formula  case  theory  remark  result
MoF6 adsorbed on single-layer WSe2 without a substrate  coverage 0.66 per nm², intact  rev-vdW-DF2//r2SCAN+rVV10  not checked against measurements; the gap nearly closes, so it's sensitive to the cell and method  adsorption energy (negative if bound) -0.38 eV
adsorbed SiF2 on TMS-capped α-cristobalite SiO2(101), 2.4 O-TMS/nm² and 2.4 OH/nm²  coverage 0.61 per nm², intact  RPBE-D3//r2SCAN+rVV10  not checked against measurements; distant slab atoms move, so it may depend on the cell's size; one of several forms of this termination; at best metastable, as a reacted form is lower in r2SCAN+rVV10  adsorption energy (negative if bound) -0.40 eV
atomic O adsorbed on hydroxylated α-Al2O3(1-102), with 4.1 terminal OH and 4.1 bridging OH per nm²  coverage 0.82 per nm²  r2SCAN+rVV10  not checked against measurements; a bond of the surface opens  adsorption energy (negative if bound) -2.52 eV; adsorption energy (against half a free O2 molecule) 0.31 eV
SiF4 on Ru(0001) with every fcc hollow filled by H  coverage 0.99 per nm², intact  r2SCAN+rVV10  not checked against measurements  adsorption energy (negative if bound) -0.28 eV